First-principles data

[r2SCAN meta-GGA] orthorhombic MnCr5Ta6 (Immm): resistivity times mean free path along worst axis = 9.77 ×10⁻¹⁶ Ω m², spin polarisation of current = -24 %
[r2SCAN meta-GGA] hexagonal Pt3SrGe2 (P6/mmm): resistivity times mean free path along worst axis = 14.8 ×10⁻¹⁶ Ω m²
[r2SCAN meta-GGA] ScNiSi (Pnma): resistivity times mean free path along worst axis = 37.4 ×10⁻¹⁶ Ω m²
[r2SCAN meta-GGA] monoclinic Al3Au2Y2 (C2/m): resistivity times mean free path along worst axis = 35.6 ×10⁻¹⁶ Ω m²
[r2SCAN meta-GGA] hexagonal CrNbP (P-62m): resistivity times mean free path along worst axis = 34.2 ×10⁻¹⁶ Ω m²
[r2SCAN meta-GGA] monoclinic Mg8Sc2Y (C2/m): resistivity times mean free path along worst axis = 22.3 ×10⁻¹⁶ Ω m²
[r2SCAN meta-GGA] KEuSiS4 (P21/m): resistivity times mean free path along worst axis = 626 ×10⁻¹⁶ Ω m², spin polarisation of current = 91 %
[r2SCAN meta-GGA] orthorhombic NiSmGe (Pnma): resistivity times mean free path along worst axis = 21.6 ×10⁻¹⁶ Ω m²
[r2SCAN meta-GGA] monoclinic Pt3CrV (C2/c): resistivity times mean free path along worst axis = 25.3 ×10⁻¹⁶ Ω m²
[r2SCAN meta-GGA] Zr2CoGa2 (C2/m): resistivity times mean free path along worst axis = 42.6 ×10⁻¹⁶ Ω m²
[r2SCAN meta-GGA] rhombohedral AuCu8Se6 (R-3): resistivity times mean free path along worst axis = 56.3 ×10⁻¹⁶ Ω m²
[r2SCAN meta-GGA] orthorhombic RhNi2Ca2 (Immm): resistivity times mean free path along worst axis = 82.9 ×10⁻¹⁶ Ω m²